DFT results

crystal & case & functional & remark & result \\
\hline
a-InGaZnO (In:Ga:Zn = 1:4:1) & O atom (bonded to 1 In, 1 Ga and 1 Zn; 3.06 Å from the defect) at an O vacancy (charge 0; the missing O was bonded to 1 In, 1 Ga and 1 Zn; nearest metals Ga at 1.5 Å, In at 1.8 Å, Zn at 2.5 Å, Ga at 3.3 Å and Ga at 3.5 Å) & r²SCAN & such values missed their lab check; a learned potential made the glass & quadrupole coupling C_Q of ¹⁷O 5.36 MHz; field-gradient asymmetry η 0.50 \\
amorphous indium-zinc oxide (2:1 In:Zn) & O atom (bonded to 1 In and 3 Zn; 3.43 Å from the defect) at an O vacancy holding one H (charge +1; as H on metal; the missing O was bonded to 3 In and 1 Zn; nearest metals In at 2.1 Å, Zn at 2.4 Å, In at 2.6 Å, In at 2.7 Å and In at 3.0 Å) & HSE06 on r2SCAN geometries & such values missed their lab check; a learned potential made the glass; includes a lasting rearrangement of the glass & quadrupole coupling C_Q of ¹⁷O 2.03 MHz \\
amorphous indium-zinc oxide (5:1 In:Zn) & O atom (bonded to 3 In; 2.69 Å from the defect) at interstitial H (charge -1; as H on metal; nearest metals Zn at 1.7 Å, In at 2.2 Å, In at 2.4 Å, Zn at 3.1 Å and In at 3.1 Å) & HSE06 on r2SCAN geometries & such values missed their lab check; a learned potential made the glass; usually not the lowest form at this charge; includes a lasting rearrangement of the glass & quadrupole coupling C_Q of ¹⁷O 5.76 MHz \\
a-InGaZnO (In:Ga:Zn = 2:3:1) & O atom (bonded to 1 In, 1 Ga and 1 Zn; 3.21 Å from the defect) at interstitial H (charge -1; as a hydroxyl; nearest metals Zn at 2.4 Å, Zn at 2.5 Å, In at 2.6 Å, Ga at 2.9 Å and Ga at 3.3 Å) & LAK on r2SCAN geometries & such values missed their lab check; a learned potential made the glass; metals trap two of the electrons, and in HSE06 such forms are almost never as stable as charge +1; includes a lasting rearrangement of the glass & quadrupole coupling C_Q of ¹⁷O 3.94 MHz \\
a-InGaZnO (In:Ga:Zn = 10:1:1) & O atom (bonded to 2 In and 1 Ga; 3.16 Å from the defect) at an O vacancy with one H 2.7 Å away (charge -1; as H on metal; the missing O was bonded to 3 In; the metals nearest to the vacant site are Ga at 1.6 Å, In at 2.1 Å, In at 2.1 Å, In at 2.2 Å and In at 3.9 Å) & LAK on r2SCAN geometries & such values missed their lab check; a learned potential made the glass; it may ionize in a larger cell; metals trap two of the electrons, and in HSE06 such forms are almost never as stable as charge +1 & quadrupole coupling C_Q of ¹⁷O 6.00 MHz \\
amorphous In-Ga-Zn oxide (In:Ga:Zn = 2:1:1) & O atom (bonded to 3 In; 2.89 Å from the defect) at an O vacancy holding one H (charge -1; as H on metal; the missing O was bonded to 1 In, 1 Ga and 1 Zn; nearest metals Ga at 1.5 Å, In at 1.8 Å, Zn at 2.1 Å, In at 3.6 Å and In at 3.6 Å) & LAK on r2SCAN geometries & such values missed their lab check; a learned potential made the glass; it may ionize in a larger cell; metals trap two of the electrons, and in HSE06 such forms are almost never as stable as charge +1 & quadrupole coupling C_Q of ¹⁷O 4.27 MHz \\
a-InGaZnO (In:Ga:Zn = 2:1:3) & O atom (bonded to 2 In and 1 Zn; 3.53 Å from the defect) at an O vacancy holding two H (charge 0; as two H on metals; the missing O was bonded to 4 In; nearest metals In at 2.2 Å, In at 2.3 Å, In at 2.4 Å, In at 2.8 Å and Zn at 3.0 Å) & LAK on r2SCAN geometries & such values missed their lab check; a learned potential made the glass & quadrupole coupling C_Q of ¹⁷O 3.67 MHz \\
amorphous In-Ga oxide (In:Ga = 2:1) & O atom (bonded to 3 In and 1 Ga; 3.13 Å from the defect) at an O vacancy (charge 0; the missing O was bonded to 2 In and 1 Ga; nearest metals In at 1.6 Å, Ga at 1.7 Å, In at 2.6 Å, In at 3.3 Å and In at 3.6 Å) & LAK on r2SCAN geometries & such values missed their lab check; a learned potential made the glass & quadrupole coupling C_Q of ¹⁷O 2.18 MHz \\